First-principles data

Ge segregated at the Σ3 (112)[1-10] symmetric tilt grain boundary in fcc Rh (Γ = 1/0.71 atoms/nm²) was studied in PBEsol (remark: the same calculation in r2SCAN missed its lab check), where its segregation energy from a substitutional site in bulk Rh (negative if bound) (most stable site) equals -0.35 eV.
Within RPBE, Al at the coincidence interface of Rh(111) with TiN(001) (one solute atom per 1.00 nm², matched at 16:11 surface cells, rotated by 4.3°, TiN strained by 2.4% and -0.8%) (remark: not checked against measurements; an idealized interface, with no sites tried inside the TiN) is found to have a segregation energy from a substitutional site in bulk Rh (negative if bound) (most stable site) of -0.13 eV.